First-principles data

Compound, Space group, Functional, Result
RbBeScTe3, Cmcm, r²SCAN+rVV10, mean Bader basin volume V_Bader of Rb 28.7 Å3; mean Bader basin volume V_Bader of Be 3.3 Å3; mean Bader basin volume V_Bader of Sc 11.6 Å3; mean Bader basin volume V_Bader of Te 46.7 Å3
rhombohedral Ni2FeY, R-3m, DFT (r2SCAN), mean Bader basin volume V_Bader of Y 14.7 Å3; mean Bader basin volume V_Bader of Fe 13.8 Å3; mean Bader basin volume V_Bader of Ni 15.4 Å3
monoclinic In3Ag2La, C2/m, DFT (r2SCAN), mean Bader basin volume V_Bader of La 24.3 Å3; mean Bader basin volume V_Bader of Ag 23.6 Å3; mean Bader basin volume V_Bader of In 24.8 Å3
orthorhombic C12H23N2P, Cmc2_1, r²SCAN+rVV10, mean Bader basin volume V_Bader of C 9.5 Å3; mean Bader basin volume V_Bader of H 6.7 Å3; mean Bader basin volume V_Bader of P 16.6 Å3; mean Bader basin volume V_Bader of N 17.7 Å3
Sc2ZrGa, P4/mmm, DFT (r2SCAN), mean Bader basin volume V_Bader of Sc 13.5 Å3; mean Bader basin volume V_Bader of Zr 31.1 Å3; mean Bader basin volume V_Bader of Ga 27.2 Å3
monoclinic Al2Ba3Sb4, C2/m, r²SCAN+rVV10, mean Bader basin volume V_Bader of Ba 30.2 Å3; mean Bader basin volume V_Bader of Al 12.7 Å3; mean Bader basin volume V_Bader of Sb 49.3 Å3
tetragonal AgBSe2, I-42d, DFT (r2SCAN), mean Bader basin volume V_Bader of Ag 20.6 Å3; mean Bader basin volume V_Bader of B 7.1 Å3; mean Bader basin volume V_Bader of Se 24.4 Å3
monoclinic Mo4TlK5O16, P2/m, DFT (r2SCAN), mean Bader basin volume V_Bader of K 19.2 Å3; mean Bader basin volume V_Bader of Tl 16.1 Å3; mean Bader basin volume V_Bader of Mo 10.8 Å3; mean Bader basin volume V_Bader of O 16.9 Å3
trigonal Li3CmAs2, P-3m1, DFT (r2SCAN), mean Bader basin volume V_Bader of Li 3.6 Å3; average Bader volume of Cm 21.5 Å3; mean Bader basin volume V_Bader of As 38.0 Å3
monoclinic C12H14O6, P2_1/c, r²SCAN+rVV10, mean Bader basin volume V_Bader of C 8.2 Å3; mean Bader basin volume V_Bader of H 5.5 Å3; mean Bader basin volume V_Bader of O 15.5 Å3
tetragonal AuRh3La2Ge4, P-4m2, DFT (r2SCAN), mean Bader basin volume V_Bader of La 21.1 Å3; mean Bader basin volume V_Bader of Rh 20.2 Å3; mean Bader basin volume V_Bader of Au 22.1 Å3; mean Bader basin volume V_Bader of Ge 16.8 Å3
hexagonal MnMgB4, P6/mmm, DFT (r2SCAN), mean Bader basin volume V_Bader of Mg 4.9 Å3; mean Bader basin volume V_Bader of Mn 8.7 Å3; mean Bader basin volume V_Bader of B 9.8 Å3